With GGA-PBEsol, we obtain for La4AlIn3Se8 (Cm) a formation energy from the elements of -1.38 eV/atom.
Calculations on Ga4Al2PSb5 (R3) with WC (remark: doubtful: it includes the strain energy of another functional's geometry) yield a formation energy from the elements of -0.14 eV/atom.
Calculations on PdSe (P42/mmc) with r2SCAN+SOC (remark: doubtful: it includes the strain energy of another functional's geometry) yield a formation energy from the elements of -0.35 eV/atom.
Calculations on Ti3Nb (Amm2) with SevenNet-l3i5 (machine-learned potential) (remark: doubtful: it relaxed to a cell whose proportions differ from the given one's by over 8%) yield a formation energy from the elements of 0.02 eV/atom.
Calculations on Fe5Ge3 (Im-3m) with DFT-LDA (remark: doubtful: it includes the strain energy of another functional's geometry) yield a formation energy from the elements of -0.10 eV/atom.
Calculations on AgCuSn (I4/mmm) with r2SCAN meta-GGA (remark: doubtful: it includes the strain energy of another functional's geometry) yield a formation energy from the elements of 0.09 eV/atom.
With r2SCAN meta-GGA, we obtain for ZrTi5N (Cm) a formation energy from the elements of -0.59 eV/atom.
With HSE06 hybrid DFT, we obtain for LaS2 (Immm) a formation energy from the elements of -2.03 eV/atom. Experiment gives LaS2 (phase not stated) a formation enthalpy of -148.3 kcal/mol (298 K).
Calculations on HfNb5Pd4Al6 (Amm2) with GGA-PBEsol yield a formation energy from the elements of -0.32 eV/atom.
Calculations on Li4IrO5 (I4/m) with SevenNet-0 (machine-learned potential) (remark: doubtful: it relaxed to a cell whose proportions differ from the given one's by over 8%) yield a formation energy from the elements of -1.50 eV/atom.
With PET-OMat-S (machine-learned potential), we obtain for Cr2AgS4 (C2/m) a formation energy from the elements of -0.53 eV/atom.
With r2SCAN meta-GGA, we obtain for AgCu2GaS4 (Pmn21) a formation energy from the elements of -0.43 eV/atom.
Calculations on Y2ScN3 (P-3m1) with r2SCAN+SOC (remark: doubtful: it includes the strain energy of another functional's geometry) yield a formation energy from the elements of -2.00 eV/atom.
With GGA-PBEsol, we obtain for LaRuIn4 (Pmma) a formation energy from the elements of -0.37 eV/atom.
With r2SCAN+SOC, we obtain for LaRhPdP2 (P4/nmm) a formation energy from the elements of -1.21 eV/atom.
With MACE-MPA-0 (machine-learned potential), we obtain for TaNb2W13 (Amm2) a formation energy from the elements of -0.05 eV/atom.
Calculations on NiPd3Si4 (I4mm) with GGA-PBEsol yield a formation energy from the elements of -0.55 eV/atom.
With HSE06 hybrid DFT, we obtain for ScPt5Zn4 (P4/mmm) (remark: doubtful: it includes the strain energy of another functional's geometry) a formation energy from the elements of -0.85 eV/atom.
With r2SCAN meta-GGA, we obtain for RhMn2NiSe8 (C2/m) (remark: not the ground state; doubtful: it includes the strain energy of another functional's geometry) a formation energy from the elements of -0.52 eV/atom.
Calculations on CoPtCu2 (P4mm) with HSE06 hybrid DFT (remark: doubtful: it includes the strain energy of another functional's geometry) yield a formation energy from the elements of -0.12 eV/atom.
Calculations on Ca2Nb2SnGe (Cmcm) with SCAN (remark: doubtful: it includes the strain energy of another functional's geometry) yield a formation energy from the elements of -0.42 eV/atom.
Calculations on Sr4BiSbBr2 (P21/m) with GGA-PBEsol yield a formation energy from the elements of -1.47 eV/atom.
With GGA-PBEsol, we obtain for LaYAl2O6 (Imm2) a formation energy from the elements of -3.44 eV/atom.
Calculations on Nb4CoAs (P4/mcc) with SevenNet-l3i5 (machine-learned potential) yield a formation energy from the elements of -0.30 eV/atom.